{"compound": "Ga4Al5Sb9", "space_group": "P3m1, no. 156", "system": "interstitial hydrogen atom (H_i)", "method": "the study of a defect (r²SCAN+rVV10, against HSE06's band edges)", "defect's formation energy in mid-gap, under the growth that favours it [eV]": 1.67}